First-principles data

delafossite CuYO2 [No. 166], +1% isotropic strain within the (0001) plane | B3LYP | calculated min. direct gap: 4.544 eV
NaP3O8 [C2/m] | QSGW | calculated min. direct gap: 9.745 eV
CoOs4Hf5 [No. 123], +3% isotropic strain within the (001) plane | PBEsol | (001) out-of-plane strain: -1.727 %
Sb6CrP2O16 [No. 5] | PBE+U | E_form: -2.04 eV atom⁻¹
Cs2GeClBr3 [Immm], -2% biaxial strain in the (001) plane | SCAN+rVV10 | effective mass of electrons: 0.15 m₀
AlGaS3 [R3m] | rev-vdW-DF2 | effective mass of electrons: 0.28 m₀
HgAg2SiOTe3 [No. 8] | MVS | effective mass of electrons: 0.21 m₀
AgNCO [No. 160], same cell size and shape as NaNCO | HSE06 | calculated VBM–CBM gap: 3.37 eV
PdNi2Ir4Fe [No. 6] | PBEsol | magnetic moment per atom: 0.39 μ_B/atom
carbon dioxide [No. 60] | r²SCAN+D3(BJ) | calculated VBM–CBM gap: 7.34 eV
ruthenium monosilicide [No. 14], same cell size and shape as FeSi | SOGGA | D(E) averaged from about 0.2 eV below to about 0.2 eV above EF: 0.407 states/eV per atom
SnMn2YSi [No. 107], uniaxial strain ∥ [110]: +1% | PBEsol+DMFT | largest local d moment surviving at long times in the paramagnet: 2.348 μ_B | largest unscreened (instantaneous) d-shell local moment: 2.864 μ_B